DFT results

dissociation of adsorbed Ta(NH)Cl to adsorbed TaCl and NH on N-terminated ε-TaN(10-11)
functional: harmonic transition-state theory on optB88-vdW//rev-vdW-DF2
remark: the same calculation in rev-vdW-DF2 missed its lab check on barriers; the saddle has no imaginary mode on a rigid slab
log10 k_f(200 °C) in s⁻¹: 4.2
log10 k_f(300 °C) in s⁻¹: 5.7
log10 k_f(400 °C) in s⁻¹: 6.7
log10 of the reverse reaction rate per site in s⁻¹ at unit coverages and 300 °C: 7.9

O2* → 2 O* on EtCp/Rh(111) at 1.9 EtCp nm⁻², periodic surface cell of 1.57 square nanometres
functional: harmonic transition-state theory on r²SCAN+rVV10//rev-vdW-DF2
remark: the same calculation in rev-vdW-DF2 missed its lab check on clean surfaces' barriers; the slab's lower magnetic state isn't used
log10 k_f(200 °C) in s⁻¹: 11.7
log10 k_f(300 °C) in s⁻¹: 11.9
log10 k_f(400 °C) in s⁻¹: 12.1
log10 of the reverse reaction rate per site in s⁻¹ at unit coverages and 300 °C: -9.2

the reaction HF* → F* + H* on Mo(321) precovered with 10.8 F per nm², 1.11 nm² cell
functional: harmonic transition-state theory on RPBE//rev-vdW-DF2
remark: the barrier may be too high, as the path starts above the reactants' lowest state
log10 k_f(200 °C) in s⁻¹: 4.6
log10 k_f(300 °C) in s⁻¹: 5.9
log10 k_f(400 °C) in s⁻¹: 6.8
log10 of the reverse reaction rate per site in s⁻¹ at unit coverages and 300 °C: 3.7
base-10 logarithm of the reaction probability per incident gas molecule at 300 °C, if not blocked by the layer: -8.8

reaction cyclo[CH2CH2CH2CHCH2CH2CHCH]* → cod* + H* on Al/Ir-terminated IrAl(110), cod: 1,5-cyclooctadiene
functional: harmonic transition-state theory on RPBE//rev-vdW-DF2
remark: the barrier may be too low, as DFT didn't follow the whole path
log10 k_f(200 °C) in s⁻¹: 6.0
log10 k_f(300 °C) in s⁻¹: 7.2
log10 k_f(400 °C) in s⁻¹: 8.1
log10 of the reverse reaction rate per site in s⁻¹ at unit coverages and 300 °C: 1.5